crystal	symmetry	case	method	calculated electronic band gap [eV]
MgGeO2	C2/m	P = 20 GPa	HSE06@PBE	3.39